Calculated properties

BKS (force field) gives alpha-quartz SiO2 (P3221) (-2.4% uniaxial strain along [0001]) a strain-induced change in total energy of 2.467 meV/atom and a uniaxial tensile stress (negative in compression) of -2.596 GPa.

PET-OMat-S (machine-learned potential) predicts that a nanosheet of SnMoSe4 (+0.8% uniaxial strain in its plane, at right angles to a shortest lattice vector) has a strain-induced change in total energy of 0.392 meV/atom and a uniaxial stress (tension positive) of 0.412 N/m.

DFT-PBE gives Mg2CdZnO4 (P4/mmm) (+1% biaxial strain in the (110) plane) a strain-induced change in total energy of 2.062 meV/atom and an avg. in-plane stress (+ = tension) of 3.038 GPa.

EAM (force field) predicts that Co2PdNi4 (R-3m) (+2.4% biaxial strain in the (0001) plane, other dimensions held) has a strain-induced change in total energy of 15.23 meV/atom and an avg. in-plane stress (+ = tension) of 7.973 GPa.

DFT-PBE predicts that Ge2BiSbTe5 (Cm, no. 8) (+3% biaxial strain in the (010) plane) has a strain-induced change in total energy of 8.288 meV/atom and an avg. in-plane stress (+ = tension) of 1.171 GPa.

DFT-r2SCAN predicts that Y2ScInN4 (Cm, no. 8) (+2% biaxial strain in the (001) plane, other dimensions held) has a strain-induced change in total energy of 13.66 meV/atom and an avg. in-plane stress (+ = tension) of 7.733 GPa.

MACE-MPA-0 (machine-learned potential) gives Pb2FeNbO6 (P4/mmm, no. 123) (-0.8% biaxial strain in the (001) plane) a strain-induced change in total energy of 1.598 meV/atom and an avg. in-plane stress (+ = tension) of -2.431 GPa.

EAM (force field) predicts that Fe3Co4Pt (Cmmm, no. 65) (-1.2% uniaxial strain along [001]) (remark: doubtful: it relaxed to a cell whose proportions differ from the given one's by over 8%) has a strain-induced change in total energy of 1.086 meV/atom and a uniaxial tensile stress (negative in compression) of -2.516 GPa.